CsO2Cl in #63, (100) facet, 12.9 Å thick layer / PBEsol / EA 2.29 eV
BaZnGe, (11-20) film, about 9 Å thick / r²SCAN-L / EA 2.81 eV
Cs2CuAuBr6 in #139, (100) facet, 11.3 Å thick layer / HSE06 / EA 4.91 eV
CdInSbS in R3m, (11-20) surface, 6.6 Å film / PBEsol / EA 4.05 eV